Computed values

Formula; Functional; Remark; Formation energy w.r.t. CH4(g) + NH3(g) + H2(g) [eV]
CH2NC(CH3)NC* on Ru(0001); r²SCAN+rVV10//rev-vdW-DF2; the same calculation in rev-vdW-DF2 missed its lab check; 4.52